vdW-DF3-opt2 run on ordered Ta4CoSi0.5Ge0.5 (P422, no. 89) finished: average DOS within approximately ±0.4 eV of the Fermi level = 0.837 states/eV per atom, excess enthalpy over a mechanical mixture of I422 Ta4CoSi and I422 Ta4CoGe = -2.286 meV per atom
PBEsol run on NaAgAl2S4 (I-4, no. 82) finished: lowest ω_opt(Γ) (< 0 if imaginary) = 56.13 cm^-1, relative permittivity ε_r (electronic contribution, averaged over directions) = 5.051, long-wavelength index of refraction (isotropic average) = 2.248, birefringence (n_e − n_o) = -0.072
r²SCAN run on ZrTi2Pt3Si3 (P3m1, no. 156), +2% isotropic strain within the (0001) plane finished: strain along the (0001) plane normal = -1.486 %
r²SCAN run on chalcopyrite CdSiP2, uniaxially strained by +2.4% along [110] finished: static dielectric constant = 12.4
PBEsol run on cubic CaF2 finished: incompressibility = 87 GPa; vs measured: bulk modulus 82.74 GPa
HSE06 run on NbRuIrCu (Pmmm, no. 47) finished: atomic volume = 14.0 Å^3/atom
HSE06 run on Mg2SeTe (I-42d), -1.5% biaxial strain in the (100) plane finished: calculated band gap = 3.24 eV
HSE06 run on SrLiSi (P6_3/mmc, no. 194) finished: incompressibility = 34 GPa
rev-vdW-DF2 run on ZrSe2 (P63/mmc) finished: calculated band gap = 0.00 eV; vs measured: ZrSe2 (P-3m1): optical gap 1.2 eV (nominal composition, actually Se-deficient, optical measurements)
PBEsol run on LiLa2CuO2S2 (P-4m2), +1.6% biaxial strain in the (100) plane finished: calculated smallest direct gap = 1.940 eV
GW (G₀W₀@HSE06) run on CsScSeTe (R3m, no. 160), cell parameters taken from CsYSeTe finished: calculated band gap = 2.77 eV
r²SCAN run on SnGe3Si2N8 (R-3m) (remark: without LO-TO splitting) finished: top zone-centre optical mode = 864 cm^-1
HSE06 run on Ba2AlTaO6 (Fm-3m, no. 225), under 4 GPa pressure finished: calculated smallest direct gap = 5.209 eV
TASK run on Ca2Co4B4ON (Cmmm), -2.4% uniaxial strain along [100] finished: average DOS within approximately ±0.4 eV of the Fermi level = 0.447 states/eV per atom
r²SCAN run on CsRb3K2As2 (P3m1), at 1 GPa finished: calculated smallest direct gap = 0.586 eV
RPA@r²SCAN run on GaAl3N3P (Amm2, no. 38) (remark: doubtful: it includes the strain energy of another functional's geometry) finished: ΔH_f = -0.94 eV per atom